| Crystal | Space group | Theory | Mean interband ε2 from 800 to 2500 nm |
|---|---|---|---|
| MgPd3Ag2 | Cmmm | r2SCAN meta-GGA | 23 |